Simulation summary

According to DFT (r2SCAN), ZrMnAs in P-62m (remark: metallic, and in good metals electrons carry most of the heat) has a Pugh's ratio B/G of 1.63, a longitudinal acoustic velocity of 5.64 km/s, a shear wave velocity of 3.28 km/s, a mean acoustic wave velocity of 3.64 km/s, a Debye temperature of 423 K and a minimum lattice thermal conductivity κ$_{min}$ of 1.0 W/m-K.
At the DFT (r2SCAN) level, Y$_5$ZnGa$_2$ in I4/mcm (remark: metallic, and in good metals electrons carry most of the heat) shows a Pugh's ratio B/G of 1.73, a longitudinal acoustic velocity of 4.48 km/s, a shear wave velocity of 2.56 km/s, a mean acoustic wave velocity of 2.84 km/s, a Debye temperature of 285 K and a minimum lattice thermal conductivity κ$_{min}$ of 0.61 W/m-K.
According to r²SCAN+rVV10, YAgSn2Se4 in P2/m has a Pugh's ratio B/G of 2.38, a longitudinal acoustic velocity of 3.98 km/s, a shear wave velocity of 2.07 km/s, a mean acoustic wave velocity of 2.31 km/s, a Debye temperature of 234 K and a minimum lattice thermal conductivity κ$_{min}$ of 0.52 W/m-K.
In the lab, In (A6 (tetragonal), I4/mmm) shows a transverse speed of sound of 710 m/s. In the lab, In (I4/mmm) shows a longitudinal speed of sound of 2.5 km/s. In the lab, In (phase not stated) shows a Debye temperature of 108 K (mostly from low-temperature calorimetry). According to DFT (r2SCAN), In in P63/mmc (remark: metallic, and in good metals electrons carry most of the heat) has a Pugh's ratio B/G of 10.9, a longitudinal acoustic velocity of 2.55 km/s, a shear wave velocity of 0.73 km/s, a mean acoustic wave velocity of 0.83 km/s, a Debye temperature of 83 K and a minimum lattice thermal conductivity κ$_{min}$ of 0.25 W/m-K.
According to r²SCAN+rVV10, Ba$_2$ScInS$_5$ in Cmc2$_1$ has a Pugh's ratio B/G of 1.73, a longitudinal acoustic velocity of 4.44 km/s, a shear wave velocity of 2.53 km/s, a mean acoustic wave velocity of 2.81 km/s, a Debye temperature of 284 K and a minimum lattice thermal conductivity κ$_{min}$ of 0.61 W/m-K.
According to DFT (r2SCAN), Lu3NbO7 in P-1 has a Pugh's ratio B/G of 1.97, a longitudinal acoustic velocity of 5.73 km/s, a shear wave velocity of 3.15 km/s, a mean acoustic wave velocity of 3.51 km/s, a Debye temperature of 449 K and a minimum lattice thermal conductivity κ$_{min}$ of 1.2 W/m-K.
According to DFT (r2SCAN), ScRhPdSn in F$\bar{4}$3m (remark: metallic, and in good metals electrons carry most of the heat) has a Pugh's ratio B/G of 3.82, a longitudinal acoustic velocity of 4.77 km/s, a shear wave velocity of 2.10 km/s, a mean acoustic wave velocity of 2.37 km/s, a Debye temperature of 275 K and a minimum lattice thermal conductivity κ$_{min}$ of 0.76 W/m-K.
At the DFT (r2SCAN) level, copper uranate in P2$_1$/c shows a Pugh's ratio B/G of 2.57, a longitudinal acoustic velocity of 4.84 km/s, a shear wave velocity of 2.45 km/s, a mean acoustic wave velocity of 2.74 km/s, a Debye temperature of 346 K and a minimum lattice thermal conductivity κ$_{min}$ of 0.97 W/m-K.
At the r²SCAN+rVV10 level, barium hexathiohypodiphosphate in P2$_1$/c shows a Pugh's ratio B/G of 1.96, a longitudinal acoustic velocity of 3.74 km/s, a shear wave velocity of 2.06 km/s, a mean acoustic wave velocity of 2.29 km/s, a Debye temperature of 232 K and a minimum lattice thermal conductivity κ$_{min}$ of 0.50 W/m-K.
According to DFT (r2SCAN), strontium aluminum tantalate in P4/mmm has a Pugh's ratio B/G of 1.50, a longitudinal acoustic velocity of 7.29 km/s, a shear wave velocity of 4.33 km/s, a mean acoustic wave velocity of 4.79 km/s, a Debye temperature of 623 K and a minimum lattice thermal conductivity κ$_{min}$ of 1.7 W/m-K.
As measured, Mg0.75Cd0.25 (P63/mmc) has a Debye temperature of 290 K (measured at about half the Debye temperature). According to DFT (r2SCAN), Ni3Sn-type Mg$_{0.75}$Cd$_{0.25}$ (remark: metallic, and in good metals electrons carry most of the heat) has a Pugh's ratio B/G of 1.78, a longitudinal acoustic velocity of 4.71 km/s, a shear wave velocity of 2.67 km/s, a mean acoustic wave velocity of 2.97 km/s, a Debye temperature of 319 K and a minimum lattice thermal conductivity κ$_{min}$ of 0.73 W/m-K.
At the DFT (r2SCAN) level, SrPuO$_4$ in C2/m shows a Pugh's ratio B/G of 3.18, a longitudinal acoustic velocity of 4.87 km/s, a shear wave velocity of 2.29 km/s, a mean acoustic wave velocity of 2.58 km/s, a Debye temperature of 322 K and a minimum lattice thermal conductivity κ$_{min}$ of 0.92 W/m-K.
According to DFT (r2SCAN), ordered Ba$_{0.25}$Sr$_{0.75}$ in P4/mmm (remark: metallic, and in good metals electrons carry most of the heat) has a Pugh's ratio B/G of 1.57, a longitudinal acoustic velocity of 2.63 km/s, a shear wave velocity of 1.54 km/s, a mean acoustic wave velocity of 1.71 km/s, a Debye temperature of 132 K and a minimum lattice thermal conductivity κ$_{min}$ of 0.21 W/m-K.
At the DFT (r2SCAN) level, ordered Zr$_{0.5}$Ti$_{0.5}$Zn$_2$ in F$\bar{4}$3m (remark: metallic, and in good metals electrons carry most of the heat) shows a Pugh's ratio B/G of 1.58, a longitudinal acoustic velocity of 5.50 km/s, a shear wave velocity of 3.22 km/s, a mean acoustic wave velocity of 3.57 km/s, a Debye temperature of 424 K and a minimum lattice thermal conductivity κ$_{min}$ of 1.1 W/m-K.
At the DFT (r2SCAN) level, BaCa$_2$Ag$_2$ in P2$_1$/m (remark: metallic, and in good metals electrons carry most of the heat) shows a Pugh's ratio B/G of 2.98, a longitudinal acoustic velocity of 2.96 km/s, a shear wave velocity of 1.42 km/s, a mean acoustic wave velocity of 1.60 km/s, a Debye temperature of 147 K and a minimum lattice thermal conductivity κ$_{min}$ of 0.31 W/m-K.
According to r²SCAN+rVV10, C$_6$H$_6$AgNO$_4$ in P2$_1$/c has a Pugh's ratio B/G of 2.69, a longitudinal acoustic velocity of 3.93 km/s, a shear wave velocity of 1.96 km/s, a mean acoustic wave velocity of 2.20 km/s, a Debye temperature of 309 K and a minimum lattice thermal conductivity κ$_{min}$ of 0.98 W/m-K.
At the DFT (r2SCAN) level, BaRh$_2$Al$_9$ in P6/mmm (remark: metallic, and in good metals electrons carry most of the heat) shows a Pugh's ratio B/G of 1.46, a longitudinal acoustic velocity of 6.32 km/s, a shear wave velocity of 3.78 km/s, a mean acoustic wave velocity of 4.18 km/s, a Debye temperature of 466 K and a minimum lattice thermal conductivity κ$_{min}$ of 1.1 W/m-K.
According to r²SCAN+U, CuFe$_3$(PO$_4$)$_4$ in Pm has a Pugh's ratio B/G of 1.23, a longitudinal acoustic velocity of 5.70 km/s, a shear wave velocity of 3.56 km/s, a mean acoustic wave velocity of 3.92 km/s, a Debye temperature of 514 K and a minimum lattice thermal conductivity κ$_{min}$ of 1.4 W/m-K.
According to r²SCAN+U, CuCr2O6 in P-1 has a Pugh's ratio B/G of 1.49, a longitudinal acoustic velocity of 5.10 km/s, a shear wave velocity of 3.03 km/s, a mean acoustic wave velocity of 3.36 km/s, a Debye temperature of 435 K and a minimum lattice thermal conductivity κ$_{min}$ of 1.2 W/m-K.
At the r²SCAN+rVV10 level, copper(II) tetrachloroaluminate in P2$_1$/c shows a Pugh's ratio B/G of 1.84, a longitudinal acoustic velocity of 2.87 km/s, a shear wave velocity of 1.61 km/s, a mean acoustic wave velocity of 1.79 km/s, a Debye temperature of 182 K and a minimum lattice thermal conductivity κ$_{min}$ of 0.39 W/m-K.
According to DFT (r2SCAN), Sr7Re4O19 in C2/m has a Pugh's ratio B/G of 1.94, a longitudinal acoustic velocity of 5.28 km/s, a shear wave velocity of 2.92 km/s, a mean acoustic wave velocity of 3.25 km/s, a Debye temperature of 411 K and a minimum lattice thermal conductivity κ$_{min}$ of 1.1 W/m-K.
According to DFT (r2SCAN), ordered BiIn$_{0.5}$Ga$_{0.5}$O$_3$ in P2$_1$/c has a Pugh's ratio B/G of 2.58, a longitudinal acoustic velocity of 5.18 km/s, a shear wave velocity of 2.62 km/s, a mean acoustic wave velocity of 2.93 km/s, a Debye temperature of 374 K and a minimum lattice thermal conductivity κ$_{min}$ of 1.1 W/m-K.
At the DFT (r2SCAN) level, Ba$_2$SrPt$_9$ in R$\bar{3}$m (remark: metallic, and in good metals electrons carry most of the heat) shows a Pugh's ratio B/G of 2.61, a longitudinal acoustic velocity of 3.75 km/s, a shear wave velocity of 1.89 km/s, a mean acoustic wave velocity of 2.12 km/s, a Debye temperature of 232 K and a minimum lattice thermal conductivity κ$_{min}$ of 0.57 W/m-K.
According to DFT (r2SCAN), Sc$_4$PTe$_2$S in P2/m (remark: metallic, and in good metals electrons carry most of the heat) has a Pugh's ratio B/G of 1.51, a longitudinal acoustic velocity of 5.72 km/s, a shear wave velocity of 3.39 km/s, a mean acoustic wave velocity of 3.76 km/s, a Debye temperature of 401 K and a minimum lattice thermal conductivity κ$_{min}$ of 0.90 W/m-K.
According to DFT (r2SCAN), Sr$_2$WN$_3$ in P$\bar{1}$ has a Pugh's ratio B/G of 2.23, a longitudinal acoustic velocity of 4.69 km/s, a shear wave velocity of 2.48 km/s, a mean acoustic wave velocity of 2.78 km/s, a Debye temperature of 320 K and a minimum lattice thermal conductivity κ$_{min}$ of 0.80 W/m-K.
According to DFT (r2SCAN), potassium trithionate in Pnma has a Pugh's ratio B/G of 2.16, a longitudinal acoustic velocity of 3.61 km/s, a shear wave velocity of 1.93 km/s, a mean acoustic wave velocity of 2.16 km/s, a Debye temperature of 247 K and a minimum lattice thermal conductivity κ$_{min}$ of 0.62 W/m-K.
At the DFT (r2SCAN) level, Ba5AuZn4 in P4/mmm (remark: metallic, and in good metals electrons carry most of the heat) shows a Pugh's ratio B/G of 1.63, a longitudinal acoustic velocity of 2.82 km/s, a shear wave velocity of 1.64 km/s, a mean acoustic wave velocity of 1.82 km/s, a Debye temperature of 168 K and a minimum lattice thermal conductivity κ$_{min}$ of 0.33 W/m-K.
According to DFT (r2SCAN), dicalcium silicate in P2$_1$/c has a Pugh's ratio B/G of 2.16, a longitudinal acoustic velocity of 7.17 km/s, a shear wave velocity of 3.84 km/s, a mean acoustic wave velocity of 4.29 km/s, a Debye temperature of 537 K and a minimum lattice thermal conductivity κ$_{min}$ of 1.5 W/m-K.
At the r²SCAN+rVV10 level, C$_8$H$_{16}$Au$_2$N$_8$Zn in C2/m shows a Pugh's ratio B/G of 3.05, a longitudinal acoustic velocity of 2.64 km/s, a shear wave velocity of 1.26 km/s, a mean acoustic wave velocity of 1.42 km/s, a Debye temperature of 194 K and a minimum lattice thermal conductivity κ$_{min}$ of 0.61 W/m-K.
According to DFT (r2SCAN), Sc$_3$PdPt$_2$Ga$_3$ in P$\bar{6}$2m (remark: metallic, and in good metals electrons carry most of the heat) has a Pugh's ratio B/G of 2.77, a longitudinal acoustic velocity of 4.60 km/s, a shear wave velocity of 2.27 km/s, a mean acoustic wave velocity of 2.55 km/s, a Debye temperature of 294 K and a minimum lattice thermal conductivity κ$_{min}$ of 0.76 W/m-K.
According to DFT (r2SCAN), Sr$_2$PtAu$_3$ in Pmm2 (remark: metallic, and in good metals electrons carry most of the heat) has a Pugh's ratio B/G of 3.54, a longitudinal acoustic velocity of 2.87 km/s, a shear wave velocity of 1.30 km/s, a mean acoustic wave velocity of 1.46 km/s, a Debye temperature of 149 K and a minimum lattice thermal conductivity κ$_{min}$ of 0.35 W/m-K.
At the DFT (r2SCAN) level, Ca2AgZn7 in P-4m2 (remark: metallic, and in good metals electrons carry most of the heat) shows a Pugh's ratio B/G of 3.72, a longitudinal acoustic velocity of 3.83 km/s, a shear wave velocity of 1.70 km/s, a mean acoustic wave velocity of 1.92 km/s, a Debye temperature of 215 K and a minimum lattice thermal conductivity κ$_{min}$ of 0.57 W/m-K.